Task: estimate the HSE06 on r2SCAN geometries result for an In atom (neighbours O at 2.03, 2.08, 2.11, 2.13 and 2.16 Å; nearest metal Ga at 2.85 Å; 4.74 Å from the defect) at an O vacancy holding one H (charge 0; as H on metal; the missing O was bonded to 1 In, 1 Ga and 1 Zn; nearest metals Ga at 1.7 Å, In at 1.8 Å, Zn at 2.1 Å, Ga at 3.5 Å and Zn at 3.6 Å) in amorphous InGaZnO_x (In/Ga/Zn molar ratio 1/4/1) (remark: a learned potential made the glass; it may ionize in a larger cell; this form is never the stable one in HSE06).
Answer: net s spin on the atom (in its PAW sphere) 0.003 electrons, net p spin on the atom (in its PAW sphere) 0.002 electrons and net d spin on the atom (in its PAW sphere) 0.001 electrons

Q: What does DD-r2SCAN give for a vacant O site in monoclinic Ga2O3 (oxygen site having 3 gallium neighbours, mean distance 1.91 Å, excess of spin-up over spin-down worth 1 μB at charge +1 and 0 μB at charge 0, charge 0 relaxed to a metastable form) (remark: one charge is never the lowest (negative U); the host also self-traps holes; from an extrapolated curve; such barriers missed their lab check, and real ones can be far lower)?
A: The classical capture barrier from the configuration-coordinate curves (hole capture at charge 0) is 0.96 eV.

Task: estimate the optB88-vdW//rev-vdW-DF2 result for SiH3CH3/ScSi(010) (Sc/Si-terminated, axis convention c < a < b) (remark: the same calculation in rev-vdW-DF2 missed its lab check).
Answer: adsorption energy (negative if bound) -1.13 eV and formation energy (against CH4(g), SiH4(g) and H2(g)) -0.89 eV

Q: What does DFT (r2SCAN) give for hydrogen interstitial defect in a-In-Ga-O, In/Ga = 3/1 (OH species in charge state +1, O–Ga bond length 1.87 Å, O–In bond length 2.16 Å, nonbonded H···O 1.79 Å to the next O) (remark: a learned potential made the glass; this method's wavenumbers just missed their lab check)?
A: The harmonic O-H stretch wavenumber is 3256 cm-1, the O-H bond length is 0.990 Å and the Bader charge of H is 0.62 e.

Task: estimate the hybrid DFT (HSE06) result for interstitial H near the interface of amorphous Al2O3 on amorphous In3GaZn2O8 (3.2 Å into the amorphous Al2O3 from interface 1, bonded to 1 O at charge +1, bonded to 2 Al + 1 Zn at charge -1) (remark: one site in one model; this method missed its lab check).
Answer: isotropic H-1 hyperfine coupling of the atom with the most spin (charge state 0) 1344.0 MHz

Q: What does r2SCAN+rVV10 give for a t-Hf0.5Zr0.5O2 (112) slab in vacuum (P42/nmc, 8 cation layers) (3 NH3 adsorbed on each side of the slab per 37 Å² cell, Hf and Zr on alternating planes, indexed to a 3.6 × 3.6 × 5.2 Å bulk cell) (remark: not checked against measurements; it may have no barrier to the lower form; only metastable)?
A: The surface stress along the cell's 5.06 Å edge (positive if tensile) is -2.54 N/m, the surface stress perpendicular to the cell's 5.06 Å edge (positive if tensile) is 1.28 N/m and the magnitude of the shear surface stress along the cell's 5.06 Å edge is 0.03 N/m.

Task: estimate the dielectric-dependent range-separated hybrid r2SCAN result for aluminum atom replacing tungsten in a free-standing 2H-WS2 monolayer.
Answer: highest stable charge 1 e and lowest stable charge -2 e

Q: What does B3LYP-D4/C-PCM give for the first intermediate in the aqueous cleavage of the Si-N bond of Si(NH2)2F-NHSiH3 (a cluster model of silicon nitride) by OH⁻ (3 further explicit waters, etchant at 1 mol/L, associative path; at this point: adduct)?
A: The Si-N distance (bond to the leaving group) is 1.755 Å, the Si-O distance (new bond) is 1.785 Å and the angle between the new bond and the bond to the leaving group is 94 degrees.

Q: What does rev-vdW-DF2 give for a vacancy of B beside a vacancy of N in free-standing monolayer h-BN (remark: an unsure charge correction; such values missed their lab check)?
A: The transition level above valence band (-1/-2) is 5.49 eV and the transition level relative to the vacuum level (-1/-2) is -0.48 eV.

Q: What does B3LYP-D4/C-PCM give for the third transition state in the aqueous cleavage of the Si-N bond of Si(NH2)3-NHBH2 (a cluster model of SiBN) by HF with H3O⁺ (3 further explicit waters, etchant at 1 mol/L, its parts already together, associative path; at this point: 2 H transfers)?
A: The Si-N distance (bond to the leaving group) is 1.744 Å and the magnitude of the imaginary frequency is 921 cm-1.

Q: What does B2GP-PLYP-D3(BJ)//ωB97X-D3(BJ) give for the gas-phase dissociative ionization e⁻ + Co(CO)2(NO)(NCMe) → Co(CO)(NO)(NCMe)⁺ + CO + 2 e⁻ (NCMe: acetonitrile) (remark: not checked against measurements; an electronic state is unsure)?
A: The thermochemical threshold energy at 0 K is 8.43 eV.

Task: estimate the PBE0-D3(BJ)/SMD//B3LYP-D4 with 12 explicit outer waters result for the aqueous equilibrium [Ni(H2O)6]²⁺ + C7H6N2 ⇌ [Ni(C7H6N2)(H2O)5]²⁺ + H2O (ligand, in any protonation state: benzimidazole) (remark: the same calculation in ωB97M-V/SMD missed its lab check; the method's mean absolute error on like measurements is 2.2 log units).
Answer: log10 of the binding constant at 25 °C 4.4

Task: estimate the HSE06-D3(BJ)//r2SCAN+rVV10 result for the reaction HfCl4 → HfCl3* + Cl* at a full inhibitor layer of (dimethylamino)trimethylsilane (bound by SiMe3(NMe2) → SiC4H12N* + CH3*; 0.9 per nm²) on Al2O3 (amorphous, bare surface) (simulation cell cross-section 1.11 nm²) (remark: not checked against measurements; in the adsorbed product the ligand only bridges to the surface; one patch of a glass that a learned potential made).
Answer: reaction energy (from the separated reactants to the adsorbed products) -1.97 eV

Q: What does transition-state theory with Eckart tunneling on ωB97M-V//ωB97X-D3(BJ) give for the protonolysis reaction HfCl4(g) + HCOOH(g) → Hf(HCOO)Cl3(g) + HCl(g) (remark: this method missed its lab check on rates)?
A: The log10 of the rate constant in cm³ molecule⁻¹ s⁻¹ (100 °C, high-pressure limit) is -14.8, the log10 of the rate constant in cm³ molecule⁻¹ s⁻¹ (200 °C, high-pressure limit) is -14.6, the log10 of the rate constant in cm³ molecule⁻¹ s⁻¹ (300 °C, high-pressure limit) is -14.4 and the log10 of the rate constant in cm³ molecule⁻¹ s⁻¹ (400 °C, high-pressure limit) is -14.2.

Task: estimate the PBEsol ΔSCF on r2SCAN+rVV10 geometries result for a Si atom (bonded to 2 H and 2 N, and to Si of the surface) of intact adsorbed SiH2(NEt2)2 on bare C54-TiSi2(001) (coverage 0.64 per nm²) (remark: its lab check passed, but had no case like this; the thin slab distorts; the surface is metastable, as it has a lower form; partly dissociated, with a bond stretched by over 18%).
Answer: core-level Si 2p3/2 binding energy (from the Fermi level, calibrated to one measured line) 100.10 eV and core-level Si 2p3/2 binding-energy shift (relative to the substrate's own line) 0.94 eV

Q: What does rev-vdW-DF2 give for N2* → 2 N* on the Si-terminated (112) surface of tetragonal MoSi2 with 9.7 preadsorbed N atoms per nm² (cell cross-section 1.24 nm^2) (remark: the layer has a lower arrangement that the search missed; the surface itself rearranges; may include a further rebuilding of the surface)?
A: The N-N distance in the transition state (breaking bond) is 1.78 Å, the magnitude of the transition state's imaginary frequency (rigid slab) is 646 cm-1, the net Bader charge on the adsorbate in the transition state is -2.95 e and the zero-point correction to the forward barrier is 0.00 eV.

Q: What does TASK give for an O vacancy with added 2 H near the interface of orthorhombic Hf0.5Zr0.5O2(100) on amorphous SiO2 (0.7 Å beyond interface 1, inside orthorhombic Hf0.5Zr0.5O2) (remark: one site in one model; a metastable level in HSE06; the same calculation in HSE06 missed its lab check)?
A: The transition level above valence band of orthorhombic Hf0.5Zr0.5O2 (+2/+1) is 4.72 eV and the transition level above valence band of orthorhombic Hf0.5Zr0.5O2 (+1/0) is 2.82 eV.

Q: What does PBE0-D3(BJ)//ωB97X-D3(BJ) give for the gas-phase ion-pair formation e⁻ + AlH(NH2) → AlH⁺ + NH2⁻ + e⁻ (remark: not checked against measurements)?
A: The thermochemical threshold energy at 0 K is 10.71 eV.

Q: What does rev-vdW-DF2 give for atomic O on the Ru/Si-terminated CsCl-type RuSi(110) surface (1.4 O atoms/nm², most stable site)?
A: The largest displacement of a host atom is 0.96 Å and the strain energy of the host lattice is 1.12 eV.

Q: What does r2SCAN+rVV10 give for H2O adsorbed on a full inhibitor layer of hexafluoroacetylacetone (enol) (bound by Hhfac → C5HO2F6* + ½ H2; 2.7 per nm²) on bare Cu(111) (1.48 nm² cell) (remark: this method missed its lab check on layers' densities and losses; includes a rearrangement of the surface)?
A: The molecular adsorption energy (negative if bound) is -0.61 eV.

Q: What does binary-encounter-Bethe (BEB) theory on Hartree-Fock orbitals with an ωB97M-V threshold give for gaseous Si(CF3) (name: (trifluoromethyl)silicon) (remark: not checked against measurements)?
A: The peak total electron-impact ionization cross section is 7.38 Å² and the electron energy at the peak of the ionization cross section is 92 eV.

Q: What does PBEsol ΔSCF on r2SCAN geometries give for an Y-for-Si substitution in 4H-SiC (space group P63mc, No. 186) (4H polytype, charge -1, on the Si site with 4 C at 1.88 to 1.89 Å, atom: C with 3 Si at 1.81 to 1.82 Å and 1 Y at 2.22 Å, 2.2 Å from the defect) (remark: such values missed their lab check)?
A: The core-level C 1s binding-energy shift (relative to the same site in the perfect crystal) is -1.47 eV and the core-level C 1s binding-energy shift (relative to the mean over C's sites in the perfect crystal) is -1.50 eV.

Q: What does harmonic transition-state theory on r2SCAN+rVV10//rev-vdW-DF2 give for the reaction Mo(NH2)I4* → Mo(HI)(NH)I3* on Mo/N-terminated β-Mo2N(001) (remark: the same calculation in rev-vdW-DF2 missed its lab check on barriers; only an estimate, as no saddle converged)?
A: The log10 of the forward rate constant in s⁻¹ (200 °C) is -3.4, the log10 of the forward rate constant in s⁻¹ (300 °C) is -0.2 and the log10 of the forward rate constant in s⁻¹ (400 °C) is 2.0.

Q: What does harmonic transition-state theory on rev-vdW-DF2 give for the reaction Rh(CO)* → Rh* + CO* on Rh(111) precovered with 9.9 AlCl per nm² (cell cross-section 1.01 nm^2) (remark: this method missed its lab check on clean surfaces' barriers; the layer rearranges into a higher form than its reference, and a lower one may exist; an adsorbed state may be short-lived)?
A: The log10 of the backward rate constant in s⁻¹ (300 °C, per site at unit coverages) is 7.9.

Task: estimate the HSE06 on r2SCAN geometries result for an O atom (bonded to 1 In, 1 Ga and 2 Zn; 3.05 Å from the defect) at interstitial H (charge -1; as H on metal; nearest metals Zn at 1.6 Å, Zn at 1.8 Å, Ga at 2.6 Å, Zn at 2.7 Å and In at 3.2 Å) in amorphous InGaZnO4 (remark: such values missed their lab check; a learned potential made the glass; usually not the lowest form at this charge).
Answer: quadrupole coupling C_Q of ¹⁷O 3.01 MHz

Q: What does hybrid DFT (HSE06) give for Al2Pd (space group Fm-3m, No. 225) (r2SCAN-optimized geometry)?
A: The product ρλ of resistivity and mean free path (constant mean free path) is 7.80 ×10⁻¹⁶ Ω m².

Task: estimate the optB88-vdW//rev-vdW-DF2 result for CH3I on Ru(0001) (remark: the same calculation in rev-vdW-DF2 missed its lab check).
Answer: adsorption energy (negative if bound) -1.25 eV and formation energy (against CH4(g), HI(g) and H2(g)) -0.62 eV

Q: What does r2SCAN+rVV10 give for SiHMe3 adsorbed on a free monolayer of MoS2 (undissociated, 0.72 molecules/nm²)?
A: The shortest nonbonded distance from adsorbate H to surface S is 2.97 Å.

Task: estimate the r2SCAN-D4//ωB97X-D3(BJ) result for gaseous Ru(CNMe)⁺ (quartet, cation of: (methyl isocyanide)ruthenium) (remark: the doublet is spin-contaminated, so the true gap may differ much).
Answer: electronic energy of the doublet relative to the quartet 0.49 eV

Task: estimate the LAK + Boltzmann transport with a constant mean free path result for PtSrGe3 (space group I4mm, No. 107) (r2SCAN-optimized geometry) (remark: not checked against measurements).
Answer: transverse orbital magnetoresistance Δρ/ρ (averaged over three axes, with field times mean free path at 100 T nm) 1.5 %, transverse orbital magnetoresistance Δρ/ρ (averaged over three axes, with field times mean free path at 1000 T nm) 38 %, longitudinal orbital magnetoresistance Δρ/ρ (averaged over three axes, with field times mean free path at 100 T nm) 0.62 % and longitudinal orbital magnetoresistance Δρ/ρ (averaged over three axes, with field times mean free path at 1000 T nm) 12 %

Task: estimate the harmonic transition-state theory on r2SCAN+rVV10//rev-vdW-DF2 result for MoO* + * → Mo* + O* on Mo(321), with * a surface site (remark: the same calculation in rev-vdW-DF2 missed its lab check on barriers).
Answer: log10 of the forward rate constant in s⁻¹ (200 °C) 6.3, log10 of the forward rate constant in s⁻¹ (300 °C) 7.5, log10 of the forward rate constant in s⁻¹ (400 °C) 8.3 and log10 of the backward rate constant in s⁻¹ (300 °C, per site at unit coverages) 9.1

Task: estimate the LAK on r2SCAN geometries result for a Zn atom (bonded to 4 O; 3.72 Å from the defect) at an O vacancy (charge +2; the missing O was bonded to 2 In and 1 Ga; nearest metals In at 2.2 Å, Ga at 2.7 Å, Zn at 2.7 Å, In at 2.7 Å and Zn at 3.0 Å) in amorphous InGaZnO_x (In/Ga/Zn molar ratio 2/1/1) (remark: such values missed their lab check; a learned potential made the glass).
Answer: quadrupole coupling C_Q of ⁶⁷Zn 19.6 MHz